[MoO3(OH)]⁻ in aqueous solution, tetrahedral geometry, singlet state / B3LYP-D4/C-PCM with 12 explicit outer waters / mean Mo=O distance 1.745 Å / d_avg(Mo–OH) 1.869 Å / average number of H-bonds donated to outer-shell waters 1 / average number of hydrogen bonds accepted from outer-sphere water molecules 6.3